HSE predicts that a copper-for-nickel substitution (Cu_Ni) in Al4Ni2Mn in R-3m (1/8 substitution) (remark: doubtful: it includes the strain energy of another functional's geometry) has an energy of substitution of 1.42 eV. r²SCAN gives an AlGa2MgCa(100) slab in I-4m2 (6.4 Å thin film) a calculated electronic band gap of 0.00 eV. HSE12s gives Ga2Pt2ScCa in P-3m1 a calculated electronic band gap of 0.00 eV. PBEsol+DMFT predicts that a gold-for-copper substitution (Au_Cu) in CuNi4La in P-6m2 (1/6 substitution) has a highest long-lived on-site d-electron moment in the paramagnetic (PM) phase of 0.178 μB and a largest instantaneous d-shell magnetic moment of 1.019 μB. HSE gives a Cu2CaSrAs2(11-20) slab in P-3m1 (8.3 Å thin film) an E_vac − E_CBM of 2.75 eV. GGA-PBEsol predicts that a neutral carbon vacancy (V_C) (next to 4 Nb) in TiNb2SiC4 in P3m1 (pure-element reservoirs, 32-atom supercell) has a formation energy of 0.38 eV. GGA-PBEsol gives Ga substituting for Ca in CaF2 in Pnma (1 in 8) a total spin moment ms of the cell of 1 μB and a largest atomic spin magnetic moment of 0.285 μB. GGA-PBEsol predicts that a film with its surfaces parallel to the (101) planes of InAg2 (thickness ≈ 8 Å, indexed as {610} in the underlying cubic cell, Bi substituted for the outermost In) has a mean distance to the closest neighbouring atom of 2.861 Å, a thickness between the outermost atoms of 7.700 Å and a distance from a substituted site to the nearest host atom in the film of 2.905 Å. GGA-PBEsol predicts that Al substituting for Cd in CdHg2SeTe2 in C2 (1 in 4) has an energy of substitution of 0.38 eV. mBEEF predicts that a CuSr2(110) slab in I4/mmm (8.0 Å thin film) has an electron work function of 2.60 eV. HSE06+D3(BJ) gives a two-dimensional (2D) nanosheet of MoWS3Se in Cm (1L) (remark: doubtful) an E_vac − E_CBM of 4.18 eV. AM05 predicts that a neutral nickel vacancy (V_Ni) (site 5 of 6) in Ni6Pt2Ge3Si5 in Pm (32-atom simulation cell) has a DOS near EF (about ±0.4 eV) of 0.320 states/eV per atom. GGA-PBEsol predicts that a Sn6Cu3AuCo2(11-20) slab in P312 (3.5 Å thin film) has a DOS near EF (about ±0.2 eV) of 0.806 states/eV per atom. vdW-DF-cx predicts that Hf substituting for V in a sheet of V2CdBr6 (1 in 10) (remark: doubtful) has an E_vac − E_CBM of 3.55 eV. HSE predicts that Mg2Ge3O8 in C2/m has a mean atomic volume of 10.3 Å^3/atom. r²SCAN gives Co7V in P-6m2 (remark: doubtful) a DOS near EF (about ±0.4 eV) of 0.826 states/eV per atom, a spin polarization P close to the Fermi level of -62.22 % and a largest atomic spin magnetic moment of 1.899 μB. optB88-vdW predicts that AgPd in P-6m2 has a DOS near EF (about ±0.2 eV) of 0.472 states/eV per atom and a mean Fermi velocity ⟨vF⟩ of 6.504 10⁵ m/s. r²SCAN predicts that an AuPd5(100) slab in C2/m (6.8 Å thin film) has a calculated electronic band gap of 0.00 eV. GGA-PBEsol predicts that Cu4Co3 in R3 has a mean atomic volume of 10.9 Å^3/atom. GGA-PBEsol gives the (100) surface of MnCo3 in I4/mmm (3.5 Å film) a surface formation energy of 2.92 J m-2. GGA-PBEsol predicts that the (010) surface of ScIn2GaN4 in C2/m (8.0 Å film) has a surface formation energy of 2.02 J m-2. HSE predicts that an AuPd2Te6(10-10) slab in P-31m (12.3 Å thin film) has a DOS near EF (about ±0.2 eV) of 0.394 states/eV per atom. HSE gives a neutral magnesium vacancy (V_Mg) in SnGa2MgN4 in Pm (32-atom simulation cell) a mean radial displacement of the defect's first coordination shell (positive outward) of 0.080 Å and a max. displacement of host atoms of 0.249 Å. MGGAC gives YScSb2 in Pmmn a DOS near EF (about ±0.2 eV) of 0.095 states/eV per atom.